DFT results

According to RPBE//rev-vdW-DF2, Mo((CH3)3CN) adsorbed on Mo(321) (remark: the same calculation in rev-vdW-DF2 missed its lab check) has a formation energy (reference phases: Mo(s), CH4(g), NH3(g), H2(g)) of 2.87 eV.
According to r2SCAN+rVV10, the reaction Mo(NtBu)2(NMe2)2 → C12H29MoN4* + H* (by C-H scission; Mo(NtBu)2(NMe2)2 = bis(tert-butylimido)bis(dimethylamido)molybdenum) on clean (0001) facet of Ru (in-plane cell area 1.57 nm²) (remark: not checked against measurements) has a reaction energy before product desorption, relative to the separated reactants, with the surface annealed of -4.77 eV.